{"compound": "missing O atom near the interface of a SiO2 film on Si(001)", "system": "z = 3.1 Å into a-SiO2 (z = 0 at interface 2), bonding neighbors: 2 Si", "method": "TASK", "remark": "one site in one model; one charge is only metastable; the carrier is trapped on other atoms nearby; its rebonding leaves an atom further out short of a bond; the defect moves or rebonds away from this site; not converged with the cell's size; the same calculation in HSE06 missed its lab check", "(+2/+1) charge transition level above the Si VBM [eV]": -0.69}